DFT results

H interstitial adjacent to the As-terminated GaAs(001)/Al2O3 interface, 7.3 Å into the GaAs from interface 2, the lower As-terminated (001) face of GaAs against Al2O3, bonded to 1 As + 1 Ga at charge +1, bonded to 1 Ga at charge -1 | HSE06 (remark: one site in one model; a metastable level; its depth differs with its charge; this method missed its lab check) | 0/-1 trap level above the GaAs valence band edge: 0.57 eV | depth of the (0/-1) level below the GaAs conduction band minimum: 0.68 eV | trap energy ET − EV for the 0/-1 transition, with respect to the a-Al2O3 valence band: 4.26 eV | conduction band minimum of amorphous Al2O3 minus the (0/-1) charge transition level: 1.18 eV
P vacancy near the interface of coherently strained In0.5Ga0.5P on GaAs(001), 0.7 Å deep in In0.5Ga0.5P from interface 1, site coordinated by 3 Ga and 1 In | HSE06 (remark: one site in one model; one charge is only metastable; includes a wider rearrangement of the stack; not converged with the cell's size; this method missed its lab check) | -1/-3 trap level above the GaAs valence band edge: 1.27 eV | depth of the (-1/-3) level below the GaAs conduction band minimum: -0.02 eV | -1/-3 trap level above the In0.5Ga0.5P valence band edge: 1.63 eV | depth of the (-1/-3) level below the In0.5Ga0.5P conduction band minimum: 0.13 eV | -2/-3 trap level above the GaAs valence band edge: 1.26 eV | depth of the (-2/-3) level below the GaAs conduction band minimum: -0.01 eV
an As vacancy near the interface of HfO2 on GaAs(110), 3.1 Å into the GaAs from interface 1, the upper (110) face of GaAs against HfO2, at a site bonded to 4 Ga | HISS (remark: one site in one model; a metastable level in HSE06; the defect moves or rebonds away from this site; not converged with the cell's size; the same calculation in HSE06 missed its lab check) | -2/-3 trap level above the GaAs valence band edge: 0.96 eV
As-vacancy defect near the interface of pseudomorphically strained Al0.25Ga0.75As on GaAs(001), 5.0 Å deep in Al0.25Ga0.75As from interface 1, site coordinated by 1 Al and 3 Ga | r2SCAN (remark: one site in one model; a metastable level in HSE06; includes a wider rearrangement of the stack; the same calculation in HSE06 missed its lab check) | +1/0 trap level above the GaAs valence band edge: 0.45 eV | 0/-1 trap level above the GaAs valence band edge: 0.43 eV